Q: What does DFT (PBEsol) give for AlGa$_{2}$PBi$_{2}$ [I$\bar{4}$m2, no. 119]?
A: The formation enthalpy is 0.01 eV/atom.

Task: estimate the optB88-vdW result for LuTaAs2 [P63/mmc].
Answer: volume 20.2 Å3/atom

Task: estimate the DFT (PBEsol) result for LaZnPO [R$\bar{3}$m, no. 166] (-3% [11$\bar{2}$0] uniaxial strain).
Answer: softest optical mode frequency at q = 0 (negative if unstable) 70.61 cm⁻¹

Q: What does DFT (r2SCAN) give for VSn$_{3}$O$_{8}$ [Immm, no. 71]?
A: The calculated density is 6.427 g/cm³, the nearest-neighbor distance averaged over all atoms is 1.984 Å, the lattice constant a is 6.305 Å, the b-axis lattice constant is 6.616 Å, the unit-cell parameter c is 6.629 Å and the average nearest-neighbor distance around Sn (CN = 6) is 2.057 Å.

Task: estimate the DFT (r2SCAN) result for ordered Rb$_{0.5}$K$_{0.5}$LiSe [P4mm, no. 99].
Answer: volume 25.6 Å3/atom

Q: What does vdW-DF2 give for Zr$_{2}$CuH$_{2}$ [I4/mmm, no. 139]?
A: The volume is 13.4 Å3/atom.

Task: estimate the DFT (PBEsol) result for Sc4TiO8 [C2/m] (-0.75% biaxial strain in the (010) plane) (remark: without LO-TO splitting).
Answer: highest optical phonon frequency at Γ 707 cm⁻¹

Q: What does DFT (PBEsol) give for ZnMnO3 [R-3]?
A: The softest optical mode frequency at q = 0 (negative if unstable) is 135.8 cm⁻¹.

Q: What does PET-OMAD-S (machine-learned potential) give for Ta$_{2}$GaB [R3m, no. 160] (remark: without LO-TO splitting)?
A: The highest optical phonon frequency at Γ is 708 cm⁻¹.

Task: estimate the rev-vdW-DF2 result for LaIrGe$_{2}$Sn [I4mm, no. 107].
Answer: formation enthalpy -0.54 eV/atom

Task: estimate the hybrid DFT (HSE06) result for Mg$_{4}$PdIn [I422, no. 97].
Answer: softest optical mode frequency at q = 0 (negative if unstable) 89.70 cm⁻¹

Task: estimate the DFT (PBEsol) result for ZrPtPdZn [I$\bar{4}$m2, no. 119].
Answer: formation enthalpy -0.80 eV/atom